Calculated properties

Calculations on silver on the niobium site (Ag$_{Nb}$) in intermetallic NbPt$_2$ in No. 71 (1 in 9) with optB88-vdW (remark: doubtful: it includes the strain energy of another functional's geometry) yield a substitution energy E$_{sub}$ of 2.80 eV. With DFT (r2SCAN), we obtain for intermetallic Pt$_7$Au$_2$(0001) surface in No. 162 (13.7 Å film) an average nearest-neighbor distance of 2.781 Å, an extent of the slab's atomic coordinates along the surface normal of 11.61 Å and a min. internuclear distance of 2.746 Å. Calculations on In$_2$GeS(110) surface in No. 122 (4.2 Å film) with sX-LDA yield a calculated energy band gap of 1.49 eV. Calculations on Ga$_6$PAs$_2$Sb$_3$ in No. 8 with DFT-PBEsol yield a ΔH$_f$ of -0.20 eV per atom.